Calculated properties

formula & case & theory & height of N above the clean surface's top atoms [Å] & distance from N to the nearest Ti [Å] & distance from N to the nearest Si [Å] & distance from N to the nearest other N of the layer [Å] & Bader charge of N [e] \\
\hline
interstitially dissolved N in the subsurface region of TiSi(210) terminated by Si and Ti & axes b < c < a, the most weakly bound atom of an adsorbed layer of 5.1 N atoms/nm² (5 per cell), with the others left on the surface, most stable site 2.15 to 4.3 Å deep & rev-vdW-DF2 & -4.06 & 1.97 & 2.03 & 4.84 & -1.74 \\